Computed values

Crystal; Space group; Method; Result
RbLiTlAsO₄; Cmc2₁; r²SCAN+rVV10; enthalpy of formation -1.72 eV per atom
Dion–Jacobson RbSr₂Ta₃O₁₀; -; a calculation of effective masses (r²SCAN on HSE06's structure, without spin-orbit coupling); "splitting between the top two valence bands at the VBM 0.00 eV; smallest splitting between the lowest and next conduction bands near the conduction band minimum 0.62 eV; minimum splitting between the top two valence bands near the VBM 0.00 eV"
K₃RhAs; P4/nmm; DFT (r2SCAN); "flat-surface solar absorptance 46 %; quasi-static Q_LSPR (−ε_1/ε_2) at 633 nm 0.11; optical reflectivity at a wavelength of 633 nm 31 %; T_vis (daylight, 10 nm thick film) 70 %; reflectivity difference ΔR between polarisations at λ = 633 nm 28 points; average interband ε_2 from 800 to 2500 nm 8.5"
TlGeI3; R3m; hybrid DFT (HSE06); calculated direct band gap 1.03 eV
Ga₄P₃HS; Pmn2₁; r²SCAN+D4; mean atomic volume 20.3 Å^3/atom
Sr2LuIn3O8; Pmn21; DFT (r2SCAN); "electron density-of-states effective mass 0.32 m0; smallest principal value of the conduction-band effective mass tensor 0.31 m0; maximum directional electron effective mass 0.36 m0; energy separation to the next conduction band at the CBM 1.55 eV; hole density-of-states effective mass 9.75 m0; lowest hole effective mass in any crystal direction 3.37 m0"
LuCuSn; P6₃mc; DFT (r2SCAN); mean atomic volume 20.4 Å^3/atom
LaRu₂P₂; I4/mmm; DFT (PBEsol); "crystallographic density D_x 7.85 g/cm³; DOS(E_F) 0.48 per eV per atom"